{"formula": "C", "sg": "Fd-3m", "case": "complex of Mg on a lattice site and a C interstitial, charge -1, spin 1/2, about Cs symmetry, nucleus: C with 4 C at 1.46 to 1.59 Å, 2.22 Å from the atom with the most spin, mean of 2 alike", "xc": "HSE06 hybrid DFT", "smallest-magnitude principal component of the carbon-13 HFC tensor [MHz]": 57.4, "¹³C hyperfine principal value A2 (intermediate in magnitude) [MHz]": 58.5, "A(¹³C) principal value (largest in magnitude) [MHz]": 75.1, "core-polarization correction to the ¹³C Fermi-contact hyperfine coupling [MHz]": -4.28}